Relaxed structures from a DFT study of interstitial H at the Σ3 (112)[1-10] symmetric tilt grain boundary in diamond-cubic Si

They can include metastable forms and reference structures, such as a clean host or a free molecule. Learned potentials proposed many of the starting structures, and made any amorphous part.

A periodic cell (HSi224, charge -1), relaxed in r2SCAN:
225
Lattice="11.549 9.4297 0 -3.8497 9.4297 0 0 0 31.8957" pbc="T T T"
Si -2.778 10.238 0.094
Si 0.86 10.236 0.089
Si 4.92 10.237 0.092
Si 8.558 10.235 0.09
Si 2.888 11.455 0.453
Si 10.587 11.452 0.456
Si -0.958 11.69 0.505
Si 6.739 11.689 0.505
Si 0.896 6.314 1.687
Si 4.88 6.312 1.685
Si -2.184 8.607 1.727
Si 0.269 8.61 1.735
Si 5.512 8.607 1.728
Si 7.964 8.61 1.736
Si 4.745 15.745 1.687
Si 8.73 15.742 1.689
Si -0.965 2.991 2.677
Si 2.89 3.176 2.698
Si 2.89 5.574 2.744
Si 2.885 12.421 2.677
Si 6.739 12.607 2.697
Si 6.738 15.005 2.744
Si -0.962 5.371 2.785
Si 2.887 14.801 2.785
Si 0.989 2.333 3.816
Si 0.936 11.764 3.83
Si 4.839 11.764 3.818
Si 8.635 11.764 3.831
Si -2.811 9.408 3.864
Si 0.88 9.408 3.889
Si 4.889 9.409 3.868
Si 8.576 9.409 3.889
Si 2.895 8.638 4.91
Si 6.743 18.069 4.903
Si -0.967 6.228 4.996
Si 6.733 6.228 4.997
Si 2.89 6.282 4.983
Si 6.739 15.712 4.983
Si -0.977 8.596 5.081
Si 6.722 8.597 5.087
Si 0.965 3.126 6.023
Si 0.957 12.552 6.045
Si 4.816 12.555 6.027
Si 8.656 12.551 6.045
Si 0.97 5.476 6.09
Si 4.802 5.476 6.108
Si 4.822 14.906 6.093
Si 8.652 14.905 6.106
Si -0.953 2.351 7.13
Si -0.974 11.764 7.136
Si 2.896 11.779 7.131
Si 6.728 11.762 7.141
Si 2.906 9.419 7.173
Si 10.605 9.42 7.163
Si -0.984 9.405 7.276
Si 6.715 9.402 7.287
Si 0.964 6.268 8.307
Si 4.804 6.26 8.335
Si 0.981 8.616 8.287
Si 8.688 8.62 8.291
Si 4.819 15.7 8.311
Si 8.655 15.691 8.332
Si -2.913 8.611 8.379
Si 4.788 8.609 8.4
Si -0.947 3.146 9.336
Si 2.869 3.141 9.337
Si 2.9 12.572 9.336
Si 6.724 12.568 9.343
Si -0.954 5.512 9.447
Si 6.748 5.51 9.443
Si 2.872 5.506 9.454
Si 6.729 14.932 9.456
Si 0.96 11.745 10.348
Si 0.96 2.29 10.411
Si 4.809 11.72 10.412
Si 8.668 11.757 10.364
Si 0.971 9.409 10.491
Si 8.684 9.414 10.497
Si -2.899 9.385 10.634
Si 4.801 9.391 10.663
Si -0.934 6.328 11.687
Si 2.848 6.329 11.689
Si 6.77 6.317 11.684
Si -0.903 8.689 11.741
Si 6.819 8.683 11.75
Si 6.709 15.746 11.695
Si 2.806 8.692 11.778
Si 10.53 8.678 11.764
Si 0.949 12.636 12.468
Si 8.671 12.654 12.488
Si 0.962 3.047 12.591
Si 4.806 12.46 12.595
Si 0.959 5.401 12.733
Si 4.805 5.515 12.667
Si 4.81 14.817 12.734
Si 8.667 14.97 12.715
Si 2.954 2.478 13.72
Si 2.793 11.911 13.714
Si 6.818 11.897 13.704
Si 10.521 11.895 13.713
Si -0.322 9.612 13.9
Si 2.117 9.642 13.886
Si 7.496 9.63 13.871
Si 9.936 9.604 13.903
Si 4.808 5.495 15.005
Si 0.961 5.303 15.074
Si 4.809 14.726 15.073
Si 8.661 14.878 15.068
Si -1.006 4.051 15.48
Si 2.945 4.081 15.486
Si 2.82 13.51 15.482
Si 6.782 13.476 15.478
Si 2.735 8.697 15.948
Si 6.877 8.697 15.942
Si 4.807 7.635 15.979
Si -0.859 8.626 16.027
Si 10.474 8.622 16.025
Si 0.977 7.181 16.436
Si 8.635 7.179 16.433
Si -2.889 7.405 16.402
H 4.816 6.971 17.504
Si -1.031 3.114 17.628
Si 2.958 3.111 17.633
Si 2.81 12.546 17.629
Si 6.803 12.55 17.634
Si -0.266 10.245 17.684
Si 9.88 10.248 17.668
Si 2.192 10.252 17.67
Si 7.423 10.252 17.673
Si 0.967 6.251 18.637
Si 4.798 15.684 18.637
Si 8.664 15.865 18.63
Si 0.962 3.851 18.687
Si 4.805 13.284 18.686
Si 8.663 13.485 18.734
Si 4.811 3.93 18.826
Si 4.814 6.218 19.008
Si -0.93 7.084 19.781
Si 2.828 7.067 19.842
Si -0.872 9.436 19.845
Si 2.816 9.421 19.815
Si 6.807 9.431 19.828
Si 10.507 9.443 19.812
Si 6.704 16.517 19.765
Si 6.795 7.071 19.855
Si 0.957 0.782 20.858
Si 0.962 3.139 20.933
Si 4.801 10.211 20.859
Si 4.806 12.568 20.931
Si 8.664 12.619 20.947
Si 8.667 10.246 21.029
Si 0.968 12.531 21.009
Si 0.987 10.182 21.081
Si -0.957 6.294 22.002
Si 2.858 6.283 22.028
Si 6.765 6.295 22.047
Si 6.726 13.372 22.043
Si 6.731 15.725 21.98
Si -0.953 3.94 22.06
Si 2.881 3.928 22.058
Si 2.896 13.365 22.069
Si 4.801 7.07 23.09
Si -2.907 9.433 23.125
Si 4.79 9.431 23.127
Si 4.841 16.51 23.133
Si 8.652 16.501 23.083
Si 0.952 7.05 23.154
Si 8.681 9.443 23.237
Si 0.982 9.397 23.275
Si 6.714 10.231 24.249
Si 2.876 3.143 24.278
Si -0.956 3.161 24.291
Si -0.984 10.222 24.257
Si 10.607 10.242 24.348
Si 2.896 12.586 24.296
Si 6.729 12.582 24.266
Si 2.909 10.235 24.357
Si 0.964 6.262 25.343
Si 4.796 6.284 25.297
Si 4.84 15.713 25.328
Si 8.646 15.713 25.294
Si 0.969 3.904 25.432
Si 0.951 13.344 25.403
Si 4.824 13.348 25.419
Si 8.651 13.346 25.401
Si -0.974 7.093 26.34
Si 6.735 7.099 26.324
Si 2.888 7.133 26.377
Si 6.747 16.568 26.386
Si -0.982 9.436 26.466
Si 6.72 9.441 26.459
Si 2.897 9.466 26.62
Si 10.595 9.471 26.615
Si 0.93 12.543 27.647
Si 8.629 12.545 27.646
Si 0.992 3.103 27.668
Si -2.819 10.172 27.746
Si 0.885 10.178 27.713
Si 4.883 10.178 27.74
Si 8.585 10.181 27.711
Si 4.846 12.542 27.658
Si -0.971 6.214 28.465
Si 6.737 6.218 28.452
Si 2.889 6.405 28.56
Si 6.745 15.839 28.568
Si -0.966 3.895 28.677
Si 2.888 4.044 28.695
Si 2.886 13.328 28.67
Si 6.739 13.478 28.695
Si -2.81 6.978 29.698
Si 0.885 6.98 29.677
Si 4.891 6.98 29.68
Si 4.736 16.411 29.676
Si -2.192 9.264 29.89
Si 0.272 9.27 29.876
Si 5.509 9.268 29.885
Si 7.973 9.271 29.874
Si -0.963 3.98 31.026
Si 2.889 4.135 31.031
Si 2.888 13.413 31.02
Si 6.737 13.564 31.032
Si 0.916 5.383 31.433
Si 4.859 5.382 31.434
Si 4.766 14.814 31.432
Si 8.708 14.806 31.443

A periodic cell (HSi224, charge -1), relaxed in r2SCAN:
225
Lattice="11.549 9.4297 0 -3.8497 9.4297 0 0 0 31.8957" pbc="T T T"
Si -2.777 10.245 0.088
Si 0.861 10.242 0.087
Si 4.923 10.245 0.09
Si 8.56 10.242 0.087
Si 2.89 11.462 0.449
Si 10.589 11.462 0.448
Si -0.956 11.698 0.5
Si 6.743 11.699 0.501
Si 0.897 6.316 1.685
Si 4.882 6.317 1.681
Si -2.185 8.612 1.724
Si 0.269 8.614 1.734
Si 5.515 8.613 1.727
Si 7.969 8.614 1.735
Si 4.746 15.746 1.686
Si 8.732 15.747 1.68
Si -0.963 2.991 2.675
Si 2.893 3.177 2.697
Si 2.891 5.576 2.743
Si 2.887 12.421 2.677
Si 6.741 12.607 2.698
Si 6.741 15.007 2.743
Si -0.963 5.372 2.782
Si 2.887 14.802 2.784
Si 0.99 2.334 3.818
Si 0.938 11.762 3.833
Si 4.84 11.764 3.821
Si 8.637 11.763 3.832
Si -2.808 9.407 3.866
Si 0.881 9.405 3.891
Si 4.891 9.408 3.87
Si 8.58 9.406 3.891
Si 2.896 8.632 4.912
Si 6.747 18.066 4.911
Si -0.965 6.221 4.996
Si 6.733 6.222 5
Si 2.893 6.275 4.985
Si 6.741 15.709 4.985
Si -0.977 8.592 5.086
Si 6.724 8.593 5.089
Si 0.97 3.119 6.028
Si 0.96 12.541 6.05
Si 4.815 12.55 6.032
Si 8.658 12.545 6.049
Si 0.972 5.472 6.097
Si 4.803 5.468 6.114
Si 4.823 14.903 6.098
Si 8.654 14.9 6.11
Si -0.951 2.344 7.136
Si -0.971 11.751 7.144
Si 2.897 11.765 7.139
Si 6.728 11.754 7.145
Si 2.908 9.406 7.176
Si 10.607 9.412 7.177
Si -0.979 9.392 7.285
Si 6.717 9.393 7.291
Si 4.807 6.247 8.344
Si 0.976 6.267 8.316
Si 0.986 8.616 8.304
Si 8.687 8.611 8.303
Si 4.814 15.69 8.32
Si 8.657 15.682 8.34
Si -2.908 8.602 8.4
Si 4.79 8.599 8.404
Si -0.94 3.141 9.341
Si 2.884 3.122 9.346
Si 2.891 12.545 9.347
Si 6.721 12.555 9.35
Si -0.946 5.507 9.45
Si 2.897 14.908 9.45
Si 2.877 5.481 9.461
Si 6.727 14.92 9.46
Si 0.966 2.281 10.414
Si 4.807 11.696 10.416
Si 0.959 11.773 10.42
Si 8.673 11.753 10.362
Si 0.979 9.434 10.503
Si 8.678 9.415 10.507
Si -2.894 9.378 10.665
Si 4.8 9.364 10.669
Si -0.928 6.312 11.695
Si 2.835 6.314 11.68
Si 6.793 6.303 11.671
Si 6.705 15.73 11.702
Si -0.879 8.679 11.755
Si 2.8 8.675 11.778
Si 6.822 8.665 11.754
Si 10.517 8.667 11.779
Si 8.664 12.628 12.496
Si 0.963 12.846 12.467
Si 0.973 3.014 12.601
Si 4.8 12.432 12.603
Si 0.961 5.371 12.729
Si 4.813 14.791 12.729
Si 8.666 14.949 12.71
Si 4.815 5.993 12.874
H 4.824 7.552 13.251
Si 3.015 2.478 13.667
Si 2.755 11.9 13.67
Si 6.81 11.86 13.716
Si 10.518 11.866 13.717
Si -0.266 9.612 13.909
Si 2.186 9.603 13.912
Si 7.428 9.572 13.912
Si 9.891 9.582 13.927
Si 0.968 5.287 15.07
Si 4.811 5.401 15.137
Si 4.805 14.711 15.07
Si 8.661 14.867 15.062
Si -1.005 4.041 15.469
Si 2.927 4.018 15.475
Si 2.844 13.445 15.473
Si 6.779 13.466 15.469
Si -0.858 8.626 16.016
Si 2.784 8.616 16.014
Si 6.833 8.608 16.025
Si 10.479 8.612 16.031
Si 0.96 7.169 16.435
Si 8.656 7.16 16.44
Si -2.883 7.401 16.388
Si 4.807 7.389 16.414
Si -1.03 3.114 17.621
Si 2.95 3.107 17.63
Si 2.821 12.531 17.625
Si 6.805 12.54 17.624
Si -0.269 10.242 17.677
Si 2.187 10.237 17.664
Si 7.431 10.24 17.67
Si 9.886 10.247 17.666
Si 0.961 6.253 18.633
Si 4.814 6.442 18.633
Si 4.807 15.678 18.637
Si 8.665 15.868 18.615
Si 0.96 3.852 18.685
Si 4.814 4.057 18.721
Si 4.81 13.277 18.684
Si 8.663 13.487 18.721
Si -0.934 7.094 19.771
Si 2.858 7.092 19.768
Si 6.765 7.094 19.78
Si -0.878 9.45 19.833
Si 2.807 9.447 19.81
Si 6.822 9.451 19.831
Si 10.508 9.45 19.809
Si 6.709 16.524 19.757
Si 0.955 0.793 20.853
Si 0.958 3.151 20.927
Si 4.804 10.222 20.851
Si 0.967 12.636 20.936
Si 4.81 12.58 20.927
Si 8.667 12.637 20.937
Si 0.978 10.266 21.03
Si 8.676 10.267 21.028
Si 2.879 3.956 22.038
Si -0.957 6.315 21.989
Si 2.88 6.308 21.975
Si 6.744 6.315 21.994
Si 6.729 13.387 22.038
Si 6.733 15.74 21.969
Si -0.953 3.96 22.053
Si 2.897 13.389 22.051
Si 0.971 7.104 23.089
Si 4.802 7.087 23.079
Si 8.674 7.104 23.088
Si -2.908 9.449 23.119
Si 4.792 9.448 23.118
Si 8.652 16.517 23.078
Si 0.983 9.464 23.231
Si 8.682 9.465 23.23
Si -0.985 10.249 24.244
Si 6.714 10.249 24.244
Si -0.957 3.182 24.282
Si 2.881 3.17 24.26
Si 2.91 10.261 24.343
Si 10.609 10.262 24.343
Si 2.894 12.612 24.28
Si 6.731 12.6 24.26
Si 0.976 6.306 25.292
Si 4.797 6.301 25.287
Si 4.828 15.736 25.292
Si 8.646 15.731 25.286
Si 0.972 3.94 25.405
Si 4.802 3.933 25.395
Si 4.822 13.37 25.405
Si 8.652 13.363 25.396
Si -0.966 7.116 26.315
Si 6.735 7.117 26.314
Si 2.889 7.157 26.364
Si 6.74 16.587 26.365
Si -0.979 9.46 26.453
Si 6.72 9.46 26.452
Si 2.897 9.489 26.608
Si 10.596 9.49 26.608
Si 0.995 3.132 27.646
Si 0.931 12.56 27.639
Si 4.845 12.561 27.645
Si 8.63 12.56 27.64
Si -2.816 10.197 27.732
Si 0.886 10.195 27.706
Si 4.883 10.197 27.732
Si 8.585 10.195 27.707
Si -0.963 6.232 28.443
Si 6.737 6.233 28.443
Si 2.889 6.422 28.548
Si 6.739 15.852 28.549
Si -0.963 3.913 28.664
Si 2.889 4.062 28.686
Si 2.887 13.343 28.664
Si 6.739 13.492 28.686
Si -2.808 6.995 29.672
Si 0.886 6.994 29.669
Si 4.891 6.995 29.672
Si 4.736 16.423 29.67
Si -2.191 9.284 29.878
Si 0.274 9.284 29.869
Si 5.508 9.284 29.879
Si 7.973 9.284 29.87
Si -0.96 3.992 31.014
Si 2.89 4.145 31.023
Si 2.889 13.422 31.014
Si 6.739 13.575 31.023
Si 0.918 5.394 31.427
Si 4.86 5.394 31.426
Si 4.768 14.824 31.427
Si 8.71 14.823 31.425

A periodic cell (HSi224, charge -1), relaxed in r2SCAN:
225
Lattice="11.549 9.4297 0 -3.8497 9.4297 0 0 0 31.8957" pbc="T T T"
Si -2.78 10.248 0.081
Si 0.856 10.244 0.079
Si 4.92 10.248 0.082
Si 8.556 10.244 0.08
Si 2.886 11.464 0.439
Si 10.585 11.465 0.44
Si -0.96 11.702 0.492
Si 6.739 11.702 0.493
Si 0.893 6.318 1.678
Si 4.878 6.319 1.673
Si -2.189 8.615 1.719
Si 0.266 8.616 1.728
Si 5.51 8.615 1.719
Si 7.965 8.617 1.728
Si 4.743 15.748 1.677
Si 8.728 15.749 1.673
Si -0.967 2.993 2.668
Si 2.888 3.179 2.69
Si 2.887 5.579 2.735
Si 2.882 12.422 2.666
Si 6.737 12.609 2.69
Si 6.737 15.009 2.735
Si -0.967 5.374 2.775
Si 2.883 14.803 2.774
Si 0.986 2.335 3.811
Si 0.935 11.764 3.823
Si 4.835 11.765 3.81
Si 8.633 11.764 3.824
Si -2.812 9.409 3.862
Si 0.876 9.407 3.885
Si 4.887 9.409 3.863
Si 8.575 9.408 3.885
Si 2.892 8.636 4.907
Si 6.742 18.066 4.907
Si -0.97 6.222 4.991
Si 6.73 6.222 4.989
Si 2.888 6.278 4.978
Si 6.737 15.708 4.978
Si -0.98 8.593 5.082
Si 6.719 8.593 5.082
Si 0.963 3.119 6.021
Si 0.956 12.543 6.039
Si 4.811 12.549 6.02
Si 8.654 12.543 6.041
Si 0.968 5.472 6.09
Si 4.801 5.468 6.102
Si 4.817 14.902 6.09
Si 8.649 14.899 6.104
Si -0.956 2.341 7.131
Si -0.974 11.753 7.134
Si 2.894 11.77 7.132
Si 6.721 11.754 7.135
Si 2.904 9.409 7.173
Si 10.603 9.409 7.173
Si -0.986 9.392 7.284
Si 6.713 9.393 7.284
Si 4.805 6.245 8.331
Si 0.965 6.258 8.312
Si 0.981 8.608 8.298
Si 8.681 8.609 8.298
Si 4.814 15.688 8.311
Si 8.652 15.676 8.334
Si -2.914 8.596 8.398
Si 4.786 8.596 8.397
Si -0.951 3.127 9.339
Si 2.871 3.121 9.335
Si 2.899 12.556 9.341
Si 6.715 12.553 9.337
Si -0.957 5.495 9.449
Si 2.894 14.924 9.449
Si 2.877 5.487 9.452
Si 6.721 14.919 9.457
Si 0.962 2.272 10.409
Si 0.96 11.741 10.367
Si 4.807 11.699 10.416
Si 8.655 11.743 10.36
Si 0.974 9.398 10.507
Si 8.674 9.4 10.507
Si -2.903 9.369 10.662
Si 4.8 9.367 10.663
Si -0.935 6.296 11.693
Si 2.854 6.295 11.691
Si 6.765 6.295 11.694
Si 6.699 15.729 11.696
Si -0.892 8.661 11.761
Si 2.812 8.658 11.783
Si 6.811 8.661 11.763
Si 10.509 8.665 11.79
Si 0.951 12.622 12.497
Si 8.655 12.625 12.486
Si 0.959 3.005 12.592
Si 4.808 12.431 12.603
Si 0.963 5.367 12.733
Si 4.808 5.512 12.717
Si 4.808 14.791 12.739
Si 8.654 14.946 12.717
Si 2.953 2.431 13.727
Si 2.8 11.856 13.718
Si 6.814 11.863 13.724
Si 10.505 11.866 13.704
Si -0.284 9.572 13.927
Si 2.183 9.569 13.931
Si 7.426 9.572 13.926
Si 9.893 9.575 13.943
Si 0.948 5.282 15.067
Si 4.792 5.424 15.068
Si 4.798 14.693 15.076
Si 8.645 14.871 15.069
Si -1.028 4.043 15.436
Si 2.911 4.024 15.486
Si 2.826 13.453 15.475
Si 6.778 13.457 15.488
Si -0.876 8.622 16.043
Si 2.768 8.608 16.04
Si 6.829 8.607 16.037
Si 10.462 8.582 16.043
Si 8.643 7.141 16.439
Si 0.943 7.161 16.446
Si -2.899 7.39 16.41
Si 4.802 7.391 16.387
H 0.49 2.117 16.594
Si -0.684 2.862 17.393
Si 2.967 3.128 17.647
Si 2.842 12.539 17.631
Si 2.185 10.249 17.674
Si 7.401 10.244 17.686
Si 9.821 10.194 17.663
Si -0.271 10.261 17.678
Si 6.863 12.567 17.657
Si 4.819 6.441 18.621
Si 8.832 13.421 18.642
Si 4.816 15.678 18.644
Si 8.668 15.809 18.617
Si 0.988 3.893 18.703
Si 4.835 4.061 18.718
Si 0.955 6.276 18.654
Si 4.842 13.279 18.676
Si -0.953 7.109 19.766
Si 2.864 7.11 19.759
Si 6.768 7.104 19.771
Si 10.495 9.442 19.803
Si -0.89 9.463 19.831
Si 2.815 9.461 19.818
Si 6.814 9.459 19.843
Si 6.728 16.519 19.751
Si 0.94 0.813 20.837
Si 0.955 3.171 20.93
Si 4.803 10.235 20.862
Si 0.971 12.645 20.936
Si 4.819 12.591 20.924
Si 8.671 12.656 20.886
Si 0.972 10.274 21.023
Si 8.677 10.287 21.021
Si -0.966 3.967 22.041
Si 2.88 3.963 22.036
Si -0.961 6.322 21.981
Si 2.883 6.316 21.967
Si 6.742 6.321 21.987
Si 2.902 13.396 22.047
Si 6.748 13.385 22.025
Si 6.734 15.737 21.961
Si 0.969 7.112 23.078
Si 4.802 7.096 23.074
Si 8.676 7.111 23.076
Si -2.913 9.46 23.104
Si 4.79 9.457 23.123
Si 8.65 16.528 23.068
Si 0.98 9.472 23.226
Si 8.68 9.473 23.219
Si -0.99 10.257 24.234
Si 6.715 10.257 24.241
Si 6.73 12.607 24.249
Si -0.962 3.192 24.27
Si 2.883 3.178 24.256
Si 2.906 10.269 24.341
Si 10.605 10.271 24.333
Si 2.895 12.619 24.277
Si 0.975 6.312 25.282
Si 4.796 6.307 25.282
Si 4.826 15.742 25.28
Si 8.644 15.739 25.276
Si 0.969 3.946 25.395
Si 4.803 3.939 25.391
Si 4.824 13.376 25.399
Si 8.649 13.37 25.388
Si -0.968 7.123 26.306
Si 6.734 7.122 26.308
Si 2.887 7.163 26.357
Si -0.982 9.466 26.444
Si 6.719 9.465 26.447
Si 6.737 16.593 26.355
Si 2.894 9.495 26.604
Si 10.594 9.497 26.598
Si 0.992 3.138 27.636
Si 0.93 12.566 27.634
Si 4.842 12.567 27.639
Si 8.627 12.567 27.631
Si -2.82 10.203 27.723
Si 0.883 10.201 27.7
Si 4.88 10.202 27.725
Si 8.585 10.202 27.7
Si -0.965 6.238 28.435
Si 6.735 6.237 28.436
Si 2.886 6.427 28.541
Si 6.736 15.857 28.54
Si -0.965 3.918 28.655
Si 2.886 4.067 28.678
Si 2.885 13.347 28.658
Si 6.736 13.497 28.678
Si -2.812 6.999 29.664
Si 0.883 6.998 29.663
Si 4.889 6.999 29.664
Si 4.734 16.428 29.663
Si -2.195 9.288 29.869
Si 0.269 9.288 29.861
Si 5.506 9.287 29.871
Si 7.971 9.288 29.861
Si -0.964 3.996 31.006
Si 2.886 4.149 31.015
Si 2.886 13.426 31.008
Si 6.736 13.579 31.015
Si 0.915 5.397 31.419
Si 4.857 5.397 31.418
Si 4.765 14.827 31.419
Si 8.707 14.827 31.418

A periodic cell (HSi224, charge -1), relaxed in r2SCAN:
225
Lattice="11.549 9.4297 0 -3.8497 9.4297 0 0 0 31.8957" pbc="T T T"
Si -2.79 10.239 0.079
Si 0.847 10.235 0.078
Si 4.909 10.238 0.079
Si 8.546 10.235 0.078
Si 2.876 11.455 0.439
Si 10.575 11.455 0.438
Si -0.97 11.692 0.491
Si 6.729 11.692 0.491
Si 0.882 6.309 1.676
Si 4.867 6.31 1.672
Si -2.2 8.606 1.716
Si 0.255 8.608 1.726
Si 5.5 8.606 1.717
Si 7.954 8.607 1.726
Si 4.731 15.739 1.676
Si 8.717 15.74 1.672
Si -0.979 2.984 2.666
Si 2.876 3.171 2.688
Si 2.876 5.571 2.734
Si 2.871 12.414 2.667
Si 6.726 12.6 2.688
Si 6.726 15 2.735
Si -0.978 5.366 2.774
Si 2.872 14.795 2.775
Si 0.974 2.328 3.808
Si 0.922 11.756 3.823
Si 4.824 11.757 3.81
Si 8.622 11.756 3.823
Si -2.825 9.401 3.858
Si 0.864 9.399 3.883
Si 4.876 9.401 3.86
Si 8.564 9.399 3.883
Si 2.881 8.629 4.905
Si 6.73 18.058 4.904
Si -0.982 6.215 4.989
Si 6.717 6.215 4.991
Si 2.875 6.271 4.977
Si 6.725 15.7 4.978
Si -0.994 8.587 5.078
Si 6.707 8.586 5.08
Si 0.949 3.113 6.019
Si 0.941 12.537 6.041
Si 4.8 12.542 6.021
Si 8.642 12.536 6.04
Si 0.955 5.466 6.09
Si 4.787 5.463 6.105
Si 4.806 14.895 6.091
Si 8.637 14.892 6.104
Si -0.991 11.749 7.135
Si 6.712 11.747 7.136
Si 2.88 11.764 7.13
Si 10.58 11.763 7.13
Si 2.891 9.403 7.171
Si 10.59 9.402 7.17
Si -1.001 9.388 7.277
Si 6.701 9.386 7.282
Si 4.788 6.241 8.335
Si 0.952 6.254 8.312
Si 0.965 8.605 8.29
Si 8.668 8.602 8.297
Si 4.802 15.681 8.313
Si 8.642 15.67 8.334
Si -2.926 8.591 8.393
Si 4.774 8.591 8.396
Si -0.963 3.12 9.338
Si 2.851 3.121 9.338
Si 6.707 12.545 9.339
Si 2.884 12.551 9.338
Si -0.967 5.488 9.45
Si 2.88 14.919 9.45
Si 2.859 5.486 9.462
Si 6.712 14.911 9.456
Si 0.944 2.268 10.418
Si 0.942 11.741 10.362
Si 4.795 11.697 10.411
Si 8.648 11.735 10.366
Si 0.955 9.397 10.496
Si 8.662 9.392 10.506
Si -2.911 9.364 10.656
Si 4.785 9.365 10.66
Si -0.941 6.287 11.695
Si 2.829 6.302 11.702
Si 6.749 6.29 11.695
Si 6.692 15.721 11.697
Si -0.905 8.652 11.754
Si 2.791 8.667 11.771
Si 6.797 8.655 11.762
Si 10.504 8.654 11.778
Si 0.933 12.636 12.486
Si 8.639 12.613 12.498
Si 0.943 3.005 12.604
Si 4.791 12.432 12.596
Si 4.786 5.521 12.72
Si 4.798 14.79 12.735
Si 8.648 14.934 12.715
Si 0.947 5.363 12.761
Si 2.944 2.419 13.716
Si 6.79 11.842 13.721
Si 2.78 11.864 13.693
Si 10.49 11.854 13.72
Si -0.295 9.555 13.917
Si 2.144 9.592 13.892
Si 7.417 9.556 13.93
Si 9.881 9.564 13.924
Si 0.95 5.326 15.107
Si 4.793 5.412 15.072
Si 4.795 14.696 15.074
Si 8.651 14.854 15.066
Si -1.007 4.038 15.464
Si 2.902 4.026 15.466
Si 2.824 13.439 15.47
Si 6.768 13.45 15.468
H 4.3 10.068 15.679
Si 3.168 9.002 15.945
Si -0.802 8.551 16.034
Si 6.846 8.579 16.035
Si 10.493 8.601 16.026
Si 1.126 7.241 16.42
Si 8.674 7.152 16.437
Si -2.865 7.395 16.381
Si 4.824 7.359 16.403
Si -1.035 3.105 17.614
Si 2.942 3.099 17.622
Si 6.791 12.522 17.62
Si 2.8 12.551 17.64
Si -0.277 10.227 17.659
Si 7.43 10.226 17.661
Si 9.885 10.238 17.658
Si 2.161 10.27 17.668
Si 0.949 6.256 18.578
Si 4.794 6.427 18.625
Si 4.81 15.676 18.635
Si 8.663 15.859 18.606
Si 0.952 3.857 18.674
Si 4.794 4.059 18.726
Si 4.801 13.28 18.677
Si 8.653 13.477 18.709
Si 2.832 7.086 19.746
Si -0.929 7.081 19.753
Si 6.753 7.084 19.764
Si -0.885 9.439 19.819
Si 2.796 9.443 19.794
Si 6.813 9.441 19.821
Si 10.507 9.446 19.803
Si 6.711 16.521 19.75
Si 0.953 0.788 20.844
Si 4.792 10.214 20.838
Si 0.952 3.146 20.913
Si 0.954 12.627 20.933
Si 4.8 12.572 20.918
Si 8.658 12.63 20.927
Si 0.969 10.258 21.018
Si 8.67 10.259 21.017
Si -0.96 3.954 22.04
Si 2.867 3.955 22.03
Si -0.964 6.31 21.974
Si 2.875 6.308 21.958
Si 6.735 6.309 21.981
Si 2.887 13.383 22.041
Si 6.72 13.38 22.027
Si 6.728 15.733 21.961
Si 0.964 7.097 23.077
Si 4.794 7.081 23.068
Si 8.666 7.098 23.076
Si -2.915 9.442 23.109
Si 4.784 9.443 23.106
Si 8.648 16.51 23.068
Si 0.973 9.457 23.22
Si 8.674 9.459 23.22
Si 2.87 3.165 24.25
Si -0.994 10.244 24.235
Si 6.705 10.243 24.232
Si 6.722 12.594 24.249
Si -0.966 3.176 24.269
Si 2.901 10.254 24.331
Si 10.601 10.255 24.332
Si 2.884 12.605 24.27
Si 0.967 6.3 25.28
Si 4.788 6.295 25.276
Si 4.818 15.729 25.28
Si 8.638 15.724 25.276
Si 0.962 3.934 25.396
Si 4.792 3.927 25.384
Si 4.812 13.363 25.394
Si 8.643 13.356 25.385
Si -0.975 7.11 26.306
Si 6.725 7.11 26.305
Si 2.879 7.15 26.353
Si -0.989 9.454 26.443
Si 6.711 9.453 26.442
Si 6.73 16.58 26.354
Si 2.887 9.483 26.596
Si 10.586 9.483 26.597
Si 0.984 3.125 27.636
Si 0.92 12.554 27.629
Si 4.834 12.555 27.635
Si 8.619 12.554 27.629
Si -2.827 10.19 27.722
Si 0.877 10.189 27.697
Si 4.872 10.19 27.72
Si 8.576 10.189 27.696
Si -0.973 6.226 28.434
Si 6.727 6.226 28.433
Si 2.878 6.416 28.538
Si 6.728 15.845 28.539
Si -0.974 3.907 28.655
Si 2.878 4.056 28.676
Si 2.876 13.336 28.654
Si 6.728 13.485 28.676
Si -2.82 6.988 29.663
Si 0.875 6.987 29.661
Si 4.88 6.988 29.662
Si 4.725 16.417 29.661
Si -2.203 9.277 29.868
Si 0.262 9.278 29.859
Si 5.496 9.277 29.868
Si 7.961 9.277 29.859
Si -0.973 3.986 31.005
Si 2.877 4.139 31.013
Si 2.876 13.415 31.005
Si 6.727 13.568 31.013
Si 0.906 5.387 31.417
Si 4.848 5.387 31.416
Si 4.755 14.817 31.418
Si 8.697 14.816 31.416
